Computed values

With r²SCAN+rVV10, we obtain for Cs2KNaSe2 [Ibam, no. 72] an average net Bader charge per Cs atom of 0.74 e, an average net Bader charge per K atom of 0.75 e, an average net Bader charge per Na atom of 0.82 e and an average net Bader charge per Se atom of -1.53 e.
With r²SCAN shifted to the HSE06 gap, we obtain for PdCrGeO6 [P42nm] an ordinary refractive index at 589 nm of 3.17 and a RI at 589 nm (along c) of 3.62.
Calculations on CeAcN2I [P21/m, no. 11] with r²SCAN+rVV10 yield a me* of 9.80 mₑ.
Calculations on SrSe2O5 [P-1, no. 2] with DFT (r2SCAN) yield an average net Bader charge per Sr atom of 1.70 e, an average net Bader charge per Se atom of 2.05 e and an average net Bader charge per O atom of -1.16 e.